First-principles data

crystal, space group, method, Fermi-level density of states [per eV per atom]
Al5Ga2Mg4, "P2/m, monoclinic", r²SCAN, 0.39
As4Te3, "R-3m, rhombohedral", r²SCAN+rVV10, 0.050
Al3Zn5Sr2, "P-4m2, tetragonal", r²SCAN, 0.43
Y3Rh9Sn3Si2, P-62m, r²SCAN, 0.18
Ni2MnCa2, "C2/m, monoclinic", r²SCAN, 0.48
PtNi3Sr2Ge4, "P-4m2, tetragonal", r²SCAN, 0.52
Co2MnV, "Fm-3m, cubic", r²SCAN, 0.66
Pd2MnTe6, "C2/m, monoclinic", r²SCAN+rVV10, 0.40
Cd2Th, "P6/mmm, hexagonal", r²SCAN, 0.74
Rh2SbAs, P21/m, r²SCAN, 0.46
InZn7La2, "P-4m2, tetragonal", r²SCAN, 0.56
Fe3Ni3Ir2, Immm, r²SCAN, 0.92
Ga7Ir2Mg3, "C2/c, monoclinic", r²SCAN, 0.34
AlFe4Ge, "Pmc21, orthorhombic", r²SCAN, 0.43
PtFe7, "Im-3m, cubic", r²SCAN, 0.33
Sc3Ni7Zn2, R-3m, r²SCAN, 0.52